NH3/hydroxylated m-HfO2(-111), OH density 2.3 nm⁻² terminal and 2.3 nm⁻² bridging, coverage 0.76 per nm², intact; r2SCAN+rVV10; adsorbate charge state from Bader charge analysis (net charge, electron gain negative) 0.07 e; E_vac(after adsorption) − E_vac(before adsorption) -0.46 eV
InGaZnO4 with an amorphous structure, Zn atom (bonded to 4 O; 3.21 Å from the defect) at interstitial H (charge -1; as a hydroxyl; nearest metals Zn at 2.4 Å, Ga at 2.6 Å, In at 2.6 Å, In at 2.9 Å and Zn at 3.2 Å); HSE06 on r2SCAN geometries (remark: such values missed their lab check; a learned potential made the glass; it may ionize in a larger cell; metals trap two of the electrons, and in HSE06 such forms are almost never as stable as charge +1; includes a lasting rearrangement of the glass); ⁶⁷Zn quadrupolar coupling constant C_Q 15.0 MHz
alpha-quartz SiO2 (space group P3221), Sn on Si's site next to a vacancy of O, net spin 0 μB at charge +2 and 1 μB at charge +1; r²SCAN (remark: it has rearranged away from the named sites; one charge is never the lowest (negative U); an unsure charge correction); configuration-coordinate difference ΔQ between the q = +2 and q = +1 equilibrium geometries 17.30 amu^½ Å; largest single-atom relaxation between charge states +2 and +1 1.53 Å
Σ33 (714)[11-2] symmetric tilt grain boundary in diamond-cubic Si; GGA-PBEsol (remark: not checked against measurements; may depend on the cell's size); specific grain boundary energy 0.512 J m⁻²